r²SCAN gives SrSn3O4 (space group P-62c) a formation energy per atom of -1.83 eV per atom.

r2SCAN+rVV10 predicts that ZnGaPbBi3(1 0 3) surface (space group Imm2) has a surface formation energy of 0.45 J/m^2.

r²SCAN gives a (0 0 1) slab of umangite (Cu3Se2) an Ead (intact H2O, r2SCAN) of -0.68 eV.

r²SCAN predicts that Ru2Ir (space group Cmcm) has a theoretical bandgap energy of 0.00 eV.

r2SCAN+rVV10 predicts that AgMnBr4 (space group P2_1/c) has a volume of 26.7 Å^3/atom.

HSEsol gives Ca7Sn4VSe16 (space group C2/m) a magnetic moment per atom of 0.00 μ_B/atom.

DFT-LDA predicts that Ca2Al7(11-20) surface (space group R-3m) has a surface formation energy of 1.03 J/m^2.

r2SCAN+rVV10 predicts that the (10-10) surface of SrCoOS (space group P63mc) has a surface formation energy of 0.81 J/m^2.

r2SCAN+rVV10 predicts that NaHg2In2 (space group I4/mmm) has a theoretical bandgap energy of 0.00 eV.

r2SCAN+rVV10 gives Sb2O2Se (space group I4/mmm) a magnetic moment per atom of 0.00 μ_B/atom.

r²SCAN gives LaPdSbO6 (space group P312) a bulk modulus of 147 GPa.

HSEsol gives Ag16ScGa8Al7Se32 (space group I-4) a volume of 24.3 Å^3/atom.

band alignment in G0W0 (on r2SCAN's bands) predicts that the (100) surface of ZnAl2O4 spinel (space group Fd-3m) has an ionisation energy of the most stable surface (G₀W₀) of 8.40 eV and an E_vac − E_CBM (G_0W_0) of 1.14 eV.

r²SCAN predicts that ScMoSi(21-30) surface (space group P-62m) has a surface formation energy of 2.13 J/m^2.

r2SCAN with the RPA's correction predicts that a V_O[0] center in spinel zinc gallate (space group Fd-3m) has a RPA-corrected E_f(V_O) of 5.50 eV.

r2SCAN+rVV10 predicts that SrRhBi2(1 0 5) surface (space group Immm) (remark: perhaps lowered by a distortion) has a surface formation energy of 0.65 J/m^2.

RPBE gives TbMgGa(11-21) surface (space group P-62m) a hydrogen adsorption energy calculated with the RPBE functional of -0.74 eV.

r²SCAN gives LaNi2Si (space group R-3m) a formation energy per atom of -0.66 eV per atom.

r²SCAN predicts that Hf2InGa2(1 0 0) surface (space group P4/mbm) has a surface formation energy of 1.34 J/m^2.

r²SCAN predicts that MgPtCd(21-30) surface (space group P6_3/mmc) has an electron work function of 3.96 eV.

r2SCAN+rVV10 predicts that an O_i center in TlTb5Te4 (space group I4/m) (remark: 4f moments left out) has an E_bind (single O interstitial) of 4.18 eV, an effective volume of one added oxygen atom of 13.1 Å³ and a change in total cell magnetisation on addition of one oxygen atom of 0.00 μB.

r²SCAN gives TbPd5In2 (space group I4/mmm) (remark: 4f moments left out) a magnetic moment per atom of 0.00 μ_B/atom.

r2SCANh predicts that YBi3Si6O18 (space group P3) has a theoretical bandgap energy of 5.13 eV.

r2SCAN+U predicts that CaNiPd3O8 (space group R-3m) has a bulk modulus of 86 GPa.

the study of adsorption in HSE06 (starting from r2SCAN's structures) predicts that wurtzite-kesterite Ag2ZnSiS4(0 1 0) surface has a HSE06 adsorption energy of O of 1.84 eV, a HSE06 adsorption energy of S of 1.09 eV and a HSE06 adsorption energy of O relative to that of S of 0.75 eV.

GGA-PBEsol gives Y5CS4 (space group I4/m) a volume of 19.6 Å^3/atom.

HSE predicts that filled skutterudite CeRu4P12 has a theoretical bandgap energy of 0.33 eV. Measurements on it find a band gap of 0.09 eV (filled skutterudite, resistivity).

r2SCANh gives Pb8MnZr7O24 (space group Pm-3m) a calculated density of 8.12 g/cc and a formation energy ΔEcp relative to the most competing phases of 104 meV/atom.

r²SCAN gives an isolated Mn impurity in V3SiC (space group Cmcm) a solution energy of Mn of 0.54 eV, a ΔH_sol(Mn) at saturation of 0.66 eV and a change in supercell volume due to one Mn atom of 0.1 Å³.

GGA-PBEsol predicts that the (010) surface of BiSc3Te2 (space group Cmcm) has an electron work function of 4.02 eV.

r²SCAN gives Hf5ZrC5 (space group Cm) a magnetic moment per atom of 0.00 μ_B/atom.

r²SCAN predicts that CuGa5O8 (space group F-43m) has a volume of 10.3 Å^3/atom.